Simulation summary

monoclinic K2TeI6 (space group P21/c, No. 14) by r2SCAN+rVV10 → hole effective mass at 9° from the normal to the ab plane 0.86 m_e, b-axis hole effective mass 2.4 m_e, valence-band hole effective mass at an angle of 9° to a 2.8 m_e
ScPd5In4 (space group P4/mmm) by r2SCAN → minimum scandium–palladium bond distance d_min 2.81 Å, minimum palladium–indium bond distance d_min 2.83 Å
SrCrU2N5 (space group Immm) by r2SCAN shifted to the HSE06 gap → n∞ 3.40, clamped-ion dielectric permittivity ε(∞) 11.5, index of refraction n for 589 nm light 3.82, Δn (long-wavelength limit) 0.469, double refraction for 589 nm light 0.808, direct absorption edge (α = 1 μm⁻¹) 1.69 eV
V2O3F3 (space group P1) by r2SCAN+U → conduction-band effective mass at 18° from [111] 2.8 m_e, conduction-band effective mass at 10° from [01−1] 3.6 m_e, effective electron mass at 9° to the a* axis 4.4 m_e
hexagonal Sc2Co3Pd (space group P63/mmc, No. 194) by r2SCAN → EFG tensor eigenvalue Vzz for Sc -0.16 ×10²¹ V/m², electric field gradient asymmetry η at the scandium nucleus 0.00, absolute value of the nuclear quadrupole coupling constant of scandium 0.857 MHz, highest nuclear quadrupole resonance frequency of scandium 0.184 MHz, EFG tensor eigenvalue Vzz for Co 0.97 ×10²¹ V/m², electric field gradient asymmetry η at the cobalt nucleus 0.14
tetragonal Sc3NbRu4 (space group I4/mmm, No. 139) by r2SCAN → interband ε2 at 0.5 eV 31, interband ε2 at 0.75 eV 21, interband ε2 at 1 eV 9.4, interband ε2 at 1.25 eV 9.0, interband ε2 at 1.5 eV 18, interband ε2 at 2 eV 23
monoclinic UCr5P3 (space group P21/m, No. 11) by r2SCAN → magnetization M 0.00 μB per atom
monoclinic NiWO4 (space group P21/c, No. 14) by r2SCAN+U → magnetization M 0.00 μB per atom
Sc5Mg2Cu2In (space group P4/mbm) by r2SCAN → occupation n_3d per Sc atom 1.9, centroid of the occupied Sc 3d PDOS (EF = 0) -1.39 eV, occupation n_3d per Cu atom 9.6, centroid of the occupied Cu 3d PDOS (EF = 0) -3.79 eV, occupation n_5s per In atom 1.3, centroid of the occupied In 5s PDOS (EF = 0) -5.79 eV
CaBiO2Cl (space group P21/m) by r2SCAN shifted to the HSE06 gap → refractive index (589 nm, nearly ⊥ bc plane) 1.94, index of refraction along b at a wavelength of 589 nm 2.03, index of refraction at 589 nm for light polarized 3° from the c-axis 2.04
orthorhombic Ru3PdAl4 (space group Pmmm, No. 47) by r2SCAN (remark: metallic, and in good metals electrons carry most of the heat) → electronic thermal conductivity LσT at 300 K (Wiedemann–Franz) 81 W m⁻¹ K⁻¹, bulk-to-shear modulus ratio 1.77, longitudinal elastic wave velocity (vl) 6.76 km/s, vt 3.84 km/s, Debye sound velocity vD 4.27 km/s, ΘD 535 K, minimum phonon thermal conductivity 1.4 W m⁻¹ K⁻¹
pyrochlore In2Ru2O7 by r2SCAN → shear modulus G 91.2 GPa, E-modulus 239 GPa, Poisson's coefficient ν 0.31, density 7.25 g/cc, bulk modulus −V(∂P/∂V) 211 GPa, universal anisotropy index (5G_V/GR + KV/KR − 6) 0.10
Mg2ZrIr2 (space group Cmmm) by r2SCAN (remark: elastically unstable) → elastic constant C11 203 GPa, elastic constant C12 48.7 GPa, elastic constant C13 32.9 GPa, elastic constant C22 102 GPa, elastic constant C23 35.6 GPa, elastic constant C33 185 GPa
monoclinic Sc5Se6 (space group C2/m, No. 12) by r2SCAN → shear modulus G 48.3 GPa, E-modulus 118 GPa, Poisson's coefficient ν 0.23, density 4.84 g/cc, bulk modulus −V(∂P/∂V) 71.7 GPa, universal anisotropy index (5G_V/GR + KV/KR − 6) 0.56
orthorhombic Tl2PtF5 (space group Immm, No. 71) by r2SCAN shifted to the HSE06 gap → calculated blueshift of the absorption onset from the bandgap 0.01 eV, direct absorption edge (α = 10 μm⁻¹) 2.59 eV, 589 nm absorption coefficient due to k-conserving transitions 0.00 per μm, theoretical maximum power conversion efficiency of a 0.5 μm thick solar cell from direct absorption 10.9 %
orthorhombic Ni6OF11 (space group Amm2, No. 38) by r2SCAN+U → formation enthalpy -2.15 eV atom⁻¹
triclinic ZnCo(HPO3)2·5H2O (space group P-1, No. 2) by r2SCAN+U → elastic constant C11 42.3 GPa, elastic constant C12 17.3 GPa, elastic constant C13 15.6 GPa, elastic constant C22 41.6 GPa, elastic constant C23 21.2 GPa, elastic constant C33 66.4 GPa
trigonal NiRhIO6 (space group P-31c, No. 163) by r2SCAN → formation enthalpy -0.66 eV atom⁻¹
fluoborite (Mg3(BO3)F3) by r2SCAN → E(VB) − E(VB−1) 0.00 eV
Cs2AlP3O10 (space group P21/c) by r2SCAN → mean Bader effective charge QB of Cs 0.92 e, mean Bader effective charge QB of Al 2.63 e, mean Bader effective charge QB of P 3.87 e, mean Bader effective charge QB of O -1.61 e
tetragonal HfRh4Ga3 (space group P4/mmm, No. 123) by r2SCAN → minimum rhodium–gallium bond distance d_min 2.60 Å, minimum hafnium–rhodium bond distance d_min 2.72 Å
Ba2InGa2As4 (space group C2/m) by r2SCAN+rVV10 → unscreened intraband plasma energy 2.62 eV, minimum Drude plasma frequency over polarization directions 1.46 eV, lowest bulk plasmon energy 12.50 eV, solar absorptance of an opaque sample 61 %, T_vis of a 10 nm film 37 %, hyperbolic bandwidth 0.19 eV
C6H12Cl6N8O2P6 (space group P-1) by r2SCAN+rVV10 → mean Bader effective charge QB of C 0.24 e, mean Bader effective charge QB of H 0.06 e, mean Bader effective charge QB of P 3.51 e, mean Bader effective charge QB of O -1.38 e, mean Bader effective charge QB of N -2.09 e, mean Bader effective charge QB of Cl -0.63 e
triclinic C20H26N4O6 (space group P-1, No. 2) by r2SCAN+rVV10 shifted to the HSE06 gap → direct absorption edge (α = 1 μm⁻¹) 4.84 eV, calculated blueshift of the absorption onset from the bandgap 0.25 eV, direct absorption edge (α = 10 μm⁻¹) 5.35 eV, 589 nm absorption coefficient due to k-conserving transitions 0.00 per μm, theoretical maximum power conversion efficiency of a 0.5 μm thick solar cell from direct absorption 0.0 %